First-principles data

* Pb2STe (C2/m), (001) surface, 21.5 Å film: hybrid DFT (HSE06) calculated minimum direct band gap 0.936 eV